{"formula": "CsVOBr3Cl", "sg": "P1", "xc": "r2SCAN+D3(BJ)-ATM", "remark": "doubtful: it includes the strain energy of another functional's geometry", "heat of formation [eV/atom]": -1.74}
{"formula": "Heusler GaMnCo2", "case": "-2% biaxial strain in the (111) plane", "experiment": "unstrained GaMnCo2 (L21, Fm-3m): a = 5.77 Å (298 K)", "xc": "r2SCAN", "lattice parameter a [Å]": 5.620, "crystal density [g/cm³]": 9.080, "mean nearest-neighbor separation [Å]": 2.417, "shortest Ga–neighbor distance in the first coordination shell [Å]": 2.417, "longest Ga bond length in the first coordination shell [Å]": 2.482, "strain component in the direction normal to (111) [%]": 0.987}
{"formula": "InCu2", "sg": "#63", "case": "+0.5% biaxial strain in the (001) plane", "xc": "r2SCAN", "volume per atom [Å3/atom]": 15.0}
{"formula": "ScLuLa6O2", "sg": "#225", "case": "-1% biaxial strain in the (001) plane", "xc": "HISS+SOC", "density of electronic states g(E) within roughly 0.2 eV on either side of the Fermi level [states/eV per atom]": 0.649, "strain energy per atom [meV atom⁻¹]": 1.713, "average of the two in-plane principal stresses (tension taken as positive) [GPa]": -0.990}
{"formula": "stannite-type copper cadmium tin selenide", "case": "-3.6% biaxial strain in the (100) plane, other dimensions held", "xc": "PBEsol", "remark": "without LO-TO splitting", "ω_max(Γ) [cm⁻¹]": 250}
{"formula": "Al3CuAg2", "sg": "#156", "xc": "WC", "density of electronic states g(E) within roughly 0.2 eV on either side of the Fermi level [states/eV per atom]": 0.288}
{"formula": "Cu2RaCl6", "sg": "#71", "xc": "HSE06", "remark": "doubtful: it relaxed to a cell whose proportions differ from the given one's by over 8%", "heat of formation [eV/atom]": -1.19}
{"formula": "GaCoRuTi", "sg": "#216", "case": "at 2 GPa", "xc": "SevenNet-0 (machine-learned potential)", "remark": "without LO-TO splitting", "ω_max(Γ) [cm⁻¹]": 194}
{"formula": "YKSe2", "sg": "#12", "xc": "LDA", "volume per atom [Å3/atom]": 27.5}
{"formula": "LiZrRuSb", "sg": "F-43m", "xc": "PBEsol", "heat of formation [eV/atom]": -0.65}
{"formula": "GaAl4N5", "sg": "#71", "case": "-1.2% biaxial strain in the (001) plane", "xc": "r2SCAN", "remark": "without LO-TO splitting", "ω_max(Γ) [cm⁻¹]": 812}
{"formula": "NiRu5", "sg": "#187", "xc": "r2SCAN", "crystal density [g/cm³]": 11.92, "mean nearest-neighbor separation [Å]": 2.588, "lattice parameter a [Å]": 2.689, "lattice constant c [Å]": 12.54, "mean distance between the nickel site and the 12 closest atoms [Å]": 2.624}
{"formula": "Na4H4TeSSe2", "sg": "#8", "xc": "HSE12s", "volume per atom [Å3/atom]": 20.5}
{"formula": "stannite copper manganese tin sulfide", "case": "+0.5% biaxial strain in the (110) plane", "xc": "r2SCAN", "volume per atom [Å3/atom]": 20.4}
{"formula": "In4Al3P6Sb", "sg": "Cm", "xc": "r2SCAN+D3(BJ)-ATM", "remark": "doubtful: it includes the strain energy of another functional's geometry", "heat of formation [eV/atom]": -0.45}
{"formula": "BaB2GeO6", "sg": "R-3", "case": "-1.5% uniaxial strain along [0001]", "xc": "r2SCAN", "calculated bandgap [eV]": 4.90}